Calculated properties

r2SCAN ΔSCF on HSE06 geometries predicts that a Si atom (bonded to 3 O at 1.64 to 1.66 Å and 1 Si at 2.51 Å; 1.3 Å from the defect's centre; 3.7 Å into the amorphous SiO2 from the interface) at an O vacancy (charge 0; 4.5 Å into the amorphous SiO2 from the interface) in a stack of SiO2 on Si0.5Ge0.5(001) strained to Si (remark: atoms' shifts narrowly missed their lab check; one small model of the interface; the alloy is an ordered stand-in; a final state kept from drawing electrons into an empty level; the frozen core made Si's shifts 12% too large in test molecules; includes this model's interface dipole) has an EB(Si 2p) − ⟨EB⟩(Si 2p inside defect-free Si₀.₅Ge₀.₅) of 3.99 eV. r2SCAN ΔSCF on HSE06 geometries predicts that a Si atom (bonded to 4 O at 1.61 to 1.66 Å; 3.1 Å from the defect's centre; 2.0 Å into the amorphous SiO2 from the interface) at a Si dangling bond (backed by three C) (charge -1; 0.2 Å into the 4H-SiC from the interface) in a stack of SiO2 on 4H-SiC(1-100) (remark: atoms' shifts narrowly missed their lab check; one small model of the interface; the frozen core made Si's shifts 12% too large in test molecules; includes this model's interface dipole) has a ΔBE(Si 2p) vs. the interior average of defect-free 4H-SiC of 1.20 eV. PBEsol ΔSCF on r2SCAN geometries gives Si on a lattice site next to Sb on a lattice site in diamond-cubic Ge [No. 227] (at the measured lattice, charge +1, atom: Si with 3 Ge at 2.40 Å and 1 Sb at 2.58 Å, part of the defect) (remark: such values missed their lab check; one k-point can split like atoms by about 0.3 eV; the frozen core may make Si's shifts 10 to 20% too large) a Si 2p core-level binding energy shift relative to substitutional Si on the Ge site in charge state 0 of 0.39 eV. r2SCAN ΔSCF on HSE06 geometries predicts that a Si atom (bonded to 3 O at 1.60 to 1.65 Å and 1 Si at 2.58 Å; 1.4 Å from the defect's centre; 3.4 Å into the amorphous SiO2 from the interface) at an O vacancy (charge 0; 3.1 Å into the amorphous SiO2 from the interface) in a stack of amorphous Hf0.5Zr0.5O2 on amorphous SiO2 (remark: atoms' shifts narrowly missed their lab check; one small model of the interface; the frozen core made Si's shifts 12% too large in test molecules) has a Si 2p core-level shift (CLS) referenced to the same atom in the defect-free cell of -0.64 eV. PBEsol ΔSCF on HSE06 geometries gives a Si atom (bonded to 4 O at 1.59 to 1.64 Å; 4.6 Å from the defect's centre; 5.4 Å into the amorphous SiO2 from the other interface) at interstitial H (charge +1; 4.8 Å into the amorphous SiO2 from the interface) in a stack of SiO2 on Si(001) under 1.5% biaxial compression (remark: atoms' shifts narrowly missed their lab check; one small model of the interface; the frozen core made Si's shifts 12% too large in test molecules; includes this model's interface dipole) a Si 2p core-level binding-energy shift ΔEB from the average peak position inside the pristine silicon of 4.68 eV, a Si 2p initial-state shift with respect to the average binding energy in the interior of the silicon without the defect of 2.35 eV and a final-state relaxation part of the Si 2p chemical shift vs. the average line inside defect-free silicon of 2.33 eV. HSE06 ΔSCF predicts that a Si atom (bonded to 2 N at 1.76 to 1.77 Å and 2 Si at 2.41 to 2.48 Å; 1.8 Å from the defect's centre; 4.5 Å into the amorphous Si3N4 from the interface at the Ga face (0001) of GaN) at an N vacancy (charge -1; 5.1 Å into the amorphous Si3N4 from the interface at the Ga face (0001) of GaN) in a stack of Si₃N₄/GaN system (polar GaN orientations) (remark: atoms' shifts narrowly missed their lab check; one small model of the interface; includes a wider rearrangement of the stack; atoms move off their sites; a lower structure may be missing; the frozen core made Si's shifts 12% too large in test molecules) has a Si 2p core-level shift (CLS) referenced to the same atom in the defect-free cell of -1.60 eV. PBEsol ΔSCF on HSE06 geometries gives a Si atom (bonded to 3 O at 1.66 to 1.84 Å and 1 Hf at 2.80 Å; 1.3 Å from the defect's centre; 0.7 Å into the amorphous SiO2 from the SiO2/HfO2 interface nearest the channel's upper face) at an O vacancy (charge 0; 0.1 Å into the amorphous HfO2 from the SiO2/HfO2 interface nearest the channel's upper face) in a stack of HfO2/SiO2 on Si(001) (remark: atoms' shifts narrowly missed their lab check; one small model of the interface; includes a wider rearrangement of the stack; atoms move off their sites; a final state kept from drawing electrons into an empty level; the frozen core made Si's shifts 12% too large in test molecules) a Si 2p core-level shift (CLS) referenced to the same atom in the defect-free cell of -0.80 eV, an initial-state contribution to the Si 2p core-level shift relative to the same atom without the defect of -0.31 eV and a core-hole screening contribution to the Si 2p shift with respect to the same atom in the absence of the defect of -0.49 eV. PBEsol ΔSCF on HSE06 geometries predicts that a Si atom (bonded to 3 Si at 2.37 to 2.43 Å; 3.6 Å from the defect's centre; 9.3 Å into the Si from the other interface) at a Si vacancy (charge -2; 9.3 Å into the Si from the interface) in a stack of Si₃N₄ on (001)-oriented Si (remark: atoms' shifts narrowly missed their lab check; one small model of the interface; the frozen core made Si's shifts 12% too large in test molecules; not converged with the cell's size) has a Si 2p core-level binding-energy shift ΔEB from the average peak position inside the pristine silicon of -0.90 eV and a Si 2p initial-state shift with respect to the average binding energy in the interior of the silicon without the defect of -0.69 eV. HSE06 ΔSCF on r2SCAN geometries predicts that a Si antisite on the N site next to Si-site Hf in β-Si₃N₄ (charge +3, on the N site with 3 Si at 1.73 to 1.74 Å, atom: Si with 3 N at 1.72 to 1.81 Å, 1.7 Å from the defect) (remark: such values missed their lab check; the frozen core may make Si's shifts 10 to 20% too large) has a Si 2p core-level binding energy shift from the defect-free crystal of 0.22 eV. PBEsol ΔSCF on r2SCAN geometries gives Zn on a lattice site next to Pt on a lattice site in diamond cubic Si [No. 227] (charge 0, atom: Si with 1 Pt at 2.35 Å and 3 Si at 2.37 to 2.38 Å, 2.3 Å from the defect) (remark: such values missed their lab check; one k-point can split like atoms by about 0.3 eV; the frozen core may make Si's shifts 10 to 20% too large; less sure, as charge may have moved towards the hole) a Si 2p core-level binding energy shift from the defect-free crystal of 0.18 eV. r2SCAN ΔSCF on HSE06 geometries gives a Si atom (bonded to 3 Si at 2.34 to 2.44 Å; 2.1 Å from the defect's centre; 4.9 Å into the Si0.75Ge0.25 from the interface) at a Ge vacancy (charge -2; 6.3 Å into the Si0.75Ge0.25 from the interface) in a stack of SiO₂/Si₀.₇₅Ge₀.₂₅(001) strained to Si (remark: atoms' shifts narrowly missed their lab check; one small model of the interface; the alloy is an ordered stand-in; the frozen core made Si's shifts 12% too large in test molecules; not converged with the cell's size) an EB(Si 2p) − ⟨EB⟩(Si 2p inside defect-free Si₀.₇₅Ge₀.₂₅) of -1.12 eV. r2SCAN ΔSCF on HSE06 geometries predicts that a Si atom (bonded to 1 O at 1.64 Å, 1 P at 2.33 Å and 2 Si at 2.33 to 2.35 Å; bonded to the added P; 0.7 Å into the Si0.75Ge0.25 from the Si0.75Ge0.25/SiO2 interface at the channel's lower face) at a Si dangling bond (backed by two Ge and one Si) with P in place of the Si (charge 0; 0.5 Å into the Si0.75Ge0.25 from the Si0.75Ge0.25/SiO2 interface at the channel's lower face) in a stack of HfO₂/SiO₂ gate stack on Si₀.₇₅Ge₀.₂₅(001) biaxially strained to Si (remark: atoms' shifts narrowly missed their lab check; one small model of the interface; the alloy is an ordered stand-in; the frozen core made Si's shifts 12% too large in test molecules) has an EB(Si 2p) − ⟨EB⟩(Si 2p inside defect-free Si₀.₇₅Ge₀.₂₅) of 1.10 eV.